First-principles data

[r2SCAN+D3(BJ)-ATM] MgHg3ZnTe5 (space group R3m), pressurized to 3 GPa: volume per atom = 31.3 Å³ per atom